DFT-PBEsol predicts that a lead-on-thallium substitution in TlGeI3 (Pnma, no. 62) (on 1 of 8 sublattice sites) has a ΔE_sub of 1.3 eV.
MS0 gives a tellurium-on-selenium substitution (site 1 of 3) in MgZr4Se8 (C2/m, no. 12) (on 1 of 16 sublattice sites) (remark: doubtful: it includes the strain energy of another functional's geometry) a ΔE_sub of 0.9 eV.
DFT-HSE06 gives a nickel-on-aluminum substitution in TaIr3Al2 (P4/mmm, no. 123) (on 1 of 8 sublattice sites) (remark: doubtful: it includes the strain energy of another functional's geometry) a ΔE_sub of 2.3 eV.
DFT-PBEsol gives a silicon-on-germanium substitution in YPdZnGe2 (I-4m2, no. 119) (on 1 of 10 sublattice sites) a ΔE_sub of -0.3 eV.
DFT-PBEsol gives Al substituting for Si (next to 4 Si) in SnGe2Si5 (I-42m) (1 in 25) a ΔE_sub of 0.8 eV.
r²SCAN+SOC gives Hg substituting for In (site 1 of 2) in Zr5AgIn4 (P4/mmm) (1 in 16) (remark: doubtful: it includes the strain energy of another functional's geometry) a ΔE_sub of 0.2 eV.
DFT-r2SCAN gives a titanium-on-tantalum substitution in TaMn2Ga (Fm-3m, no. 225) (on 1 of 8 sublattice sites) (remark: doubtful) a ΔE_sub of -0.6 eV.
DFT-r2SCAN predicts that In substituting for Al in CoAgAl2 (P-3m1) (1 in 18) (remark: doubtful) has a ΔE_sub of 0.9 eV.
r²SCAN+SOC gives an osmium-on-ruthenium substitution in C54 RuAl2 (on 1 of 8 sublattice sites) a ΔE_sub of 0.5 eV.
DFT (LDA) predicts that a sulfur-on-iodine substitution (next to 1 Li and 2 Sc) in LiScI4 (C2/m, no. 12) (on 1 of 24 sublattice sites) (remark: doubtful: it includes the strain energy of another functional's geometry) has a ΔE_sub of 1.2 eV.
TM gives a lead-on-aluminum substitution in WAl12 (Im-3, no. 204) (on 1 of 24 sublattice sites) (remark: doubtful: it includes the strain energy of another functional's geometry) a ΔE_sub of 1.3 eV.
DFT (LDA) gives a manganese-on-palladium substitution in B2 PdIn (on 1 of 16 sublattice sites) (remark: doubtful: it includes the strain energy of another functional's geometry) a ΔE_sub of 2.1 eV.